{"compound": "bare Pd(111)", "system": "C atom (bonded to 3 C, and to Pd of the surface) of intact adsorbed Ru(EtCp)2, coverage 0.95 per nm²", "method": "RPBE ΔSCF on r2SCAN+rVV10 geometries", "remark": "not checked against measurements; partly dissociated, with a bond stretched by over 18%", "core-level C 1s binding-energy shift (relative to C bonded to 3 C and Ru in gaseous Ru(EtCp)2, after adding the adsorbate-free surface's work function) [eV]": -0.78}
{"compound": "bare β-Si3N4 (0001) surface", "system": "C atom (in C4H11NSi; bonded to 2 H and Si, and to Si of the surface) of reacted SiMe3(NMe2) (split into C4H11NSi (on N and Si), H (on N) and CH3 (on Si)), coverage 0.67 per nm²", "method": "r2SCAN ΔSCF on r2SCAN+rVV10 geometries", "remark": "not checked against measurements; the surface is metastable, as it has a lower form; other products may be lower", "ΔBE(C 1s) vs. C bonded to 3 H and 1 Si in Me3SiNMe2(g) [eV]": -0.12}
{"compound": "clean W(110)", "system": "C atom (in C8H23N4Zr; bonded to H and N, and to 3 W of the surface) of reacted Zr(NMe2)4 (split into C8H23N4Zr (on W) and H (on W)), coverage 0.88 per nm²", "method": "r2SCAN ΔSCF on r2SCAN+rVV10 geometries", "remark": "not checked against measurements; other products may be lower", "core-level C 1s binding-energy shift (relative to C bonded to 3 H and N in gaseous Zr(NMe2)4, a mean over 8 such atoms, after adding the adsorbate-free surface's work function) [eV]": -1.70, "initial-state part of the C 1s shift (relative to C bonded to 3 H and N in gaseous Zr(NMe2)4, a mean over 8 such atoms, after adding the adsorbate-free surface's work function) [eV]": 2.04, "final-state (screening) part of the C 1s shift (relative to C bonded to 3 H and N in gaseous Zr(NMe2)4, a mean over 8 such atoms, after adding the adsorbate-free surface's work function) [eV]": -3.74}
{"compound": "α-cristobalite SiO2(101) surface with 4.9 single silanol groups per nm²", "system": "C atom (in C6H18BiClSbSi2; bonded to 3 H and Si; one of 6 alike) of the adsorbed product of the step O-BiCl2* + Sb(SiMe3)3 → O-BiCl(Sb(SiMe3)2)* + SiMe3Cl (earlier: BiCl3 binds at O-H and loses Cl as HCl), coverage 0.61 per nm²", "method": "HSE06 ΔSCF on r2SCAN+rVV10 geometries", "remark": "not checked against measurements; the product may have lower forms; less sure, as electrons probably drifted into a level that the hole pulls down", "core-level C 1s binding-energy shift (relative to C bonded to 3 H and Si in gaseous Sb(SiMe3)3) [eV]": -0.08}
{"compound": "am-Al2O3 with a surface OH concentration of 7.2 per nm²", "system": "C atom (in a molecule with no bond to the surface; bonded to 2 F and 2 C; one of 4 alike) of intact adsorbed octafluorocyclobutane, coverage 0.90 per nm²", "method": "r2SCAN ΔSCF on r2SCAN+rVV10 geometries", "remark": "not checked against measurements; one small patch, and a learned potential made the glass; the surface is metastable, as it has a lower form; a bond of the surface opens", "core-level C 1s binding-energy shift (relative to C bonded to 2 F and 2 C in gaseous C4F8) [eV]": -0.90, "initial-state part of the C 1s shift (relative to C bonded to 2 F and 2 C in gaseous C4F8) [eV]": -0.16, "final-state (screening) part of the C 1s shift (relative to C bonded to 2 F and 2 C in gaseous C4F8) [eV]": -0.74}
{"compound": "hydroxylated m-HfO2(001) at a bridging OH coverage of 7.6 nm⁻²", "system": "C atom (bonded to H and 2 C; one of 3 alike) of intact adsorbed pyridine, coverage 0.95 per nm²", "method": "HSE06 ΔSCF on r2SCAN+rVV10 geometries", "remark": "not checked against measurements", "shift in C 1s binding energy relative to C with H and 2 C neighbours in gas-phase pyridine, averaged over 3 such atoms [eV]": -0.07}
{"compound": "bare hexagonal La2O3(0001) surface", "system": "C atom (bonded to 2 H, C and S) of intact adsorbed EtSH, coverage 0.83 per nm²", "method": "r2SCAN ΔSCF on r2SCAN+rVV10 geometries", "remark": "not checked against measurements; at best metastable, as a reacted form is lower; a little less sure, as it converged slowly", "core-level binding-energy shift of C 1s with respect to C bonded to 2 H, C and S in EtSH vapor [eV]": -0.90, "final-state (screening) part of the C 1s shift (relative to C bonded to 2 H, C and S in gaseous EtSH) [eV]": -1.24}
{"compound": "clean (110)-oriented InP surface", "system": "C atom (bonded to 3 H and Si; one of 3 alike) of intact adsorbed SiMe3(NMe2), coverage 0.68 per nm²", "method": "HSE06 ΔSCF on r2SCAN+rVV10 geometries", "remark": "not checked against measurements", "ΔBE(C 1s) vs. C bonded to 3 H and 1 Si in Me3SiNMe2(g) [eV]": -0.21}